First-principles data

r²SCAN+rVV10 predicts that an unsupported (100) nanosheet of 8 cation layers taken from cubic rock-salt GaN (Fm-3m) (2 by 2 cell, each surface having taken up 2 H2O for every 36 Å²) (remark: not checked against measurements; it may have no barrier to the lower form; only metastable) has an E − E(bulk P63mc wurtzite + free H2O) at 0 K of 704.5 meV per cation and an energy relative to the most stable structure found for this film of 400 meV per cation.
PBEsol on r²SCAN+rVV10 geometries predicts that a 6-cation-layer (100) free-standing slab of AlN in the body-centred tetragonal (P42/mnm) phase (3 H2O adsorbed per side per 33 Å², (2×1) surface unit cell, indices of the 5.3 × 5.3 × 3.1 Å bulk cell) (remark: not checked against measurements) has an E − E(bulk P63mc wurtzite + free H2O) at 0 K of -215.4 meV per cation and a parent bulk energy referenced to wurtzite (P63mc) of 76.8 meV per cation.